With r2SCAN meta-GGA, we obtain for Rh2Ge (rhodium germanide) (P-62m) (lattice fixed to that of Pd2Ge) a mean distance to the closest neighbouring atom of 2.536 Å and a Rh-site bond distance averaged over the first neighbor shell of 2.720 Å.

Calculations on TlIrTe2 (thallium iridium telluride) (P-3m1) (lattice fixed to that of KIrTe2) with r2SCAN meta-GGA yield a mean distance to the closest neighbouring atom of 2.900 Å and an average of the 14 shortest interatomic distances from the Tl site of 3.812 Å.

Calculations on BiScO3 (bismuth scandium oxide) (R3c) (lattice fixed to that of BiGaO3) with r2SCAN meta-GGA yield a mean distance to the closest neighbouring atom of 2.062 Å and an average of the 6 shortest interatomic distances from the Sc site of 2.043 Å.

With r2SCAN meta-GGA, we obtain for AuSnSb (Pmn21) (on the lattice of NiSnSb) a mean distance to the closest neighbouring atom of 2.564 Å and an average of the 6 shortest interatomic distances from the Au site of 2.599 Å.